DFT results

F6Ge2Pb (C2/m, #12), (010) surface, 13.9 Å slab by HISS+SOC => calculated direct band gap 4.614 eV
elemental iron (I4/mmm, #139), Pb_Fe, 1-in-36 replacement by DFT (PBEsol) (remark: doubtful) => mean dopant–neighbour distance over the 12 closest atoms 2.601 Å
Ag4AlLa5 (P4/mmm, #123), (101) surface, 11.0 Å slab by r2SCAN+SOC => vacuum work function 3.05 eV
Ge11Si5 (Cm), neutral Si vacancy (site 3 of 5), 48-atom cell by DFT-LDA => highest spin moment of any atom 0.000 μ_B
CuHfPd (I4mm, #107) by WC (remark: doubtful: it includes the strain energy of another functional's geometry) => formation energy -0.56 eV/atom
Cu2LaSb2Sr (P-3m1, #164) by MACE-MPA-0 (machine-learned potential) => formation energy -0.76 eV/atom
D019 Ir3Mo, Ti_Ir, 1-in-18 replacement by HSE06 hybrid DFT => energy of substitution -0.73 eV
Mg2Au3Ag3 (Immm) by DFT (PBEsol) => softest optical mode frequency at q = 0 (negative if unstable) 21.49 cm^-1
ordered Mg2.5Zn0.5Ga2 (P4/mmm, #123) by HSE06 hybrid DFT => electronic density of states near the Fermi level (within about 0.4 eV) 0.307 states/eV per atom
O3-nickel(IV) oxide, ultrathin sheet, 4-layer stack by DFT-LDA => electron effective mass 0.83 m_0
NbO4V (Pmma, #51) by HISS => highest spin moment of any atom 1.524 μ_B
GaInSe3 (Cc, #9) by DFT (PBEsol) => formation energy -0.52 eV/atom
Ir2NiSc3Sn3 (P-62m, #189), In_Sn, with 16.7% indium by WC => electronic density of states near the Fermi level (within about 0.4 eV) 0.429 states/eV per atom
Br2Cl4Tl2Zr (C2/m, #12) by r2SCAN meta-GGA => electron effective mass 1.84 m_0
ZnTa2O6 (P42/mnm) by DFT (PBEsol) => Debye temperature from elastic constants 470.1 K
Al6Co3Cu2Ir3 (Pm, #6) by r2SCAN meta-GGA (remark: doubtful) => excess enthalpy over a mechanical mixture of R3m Co3CuAl3 and R3m Ir3CuAl3 -11.45 meV/atom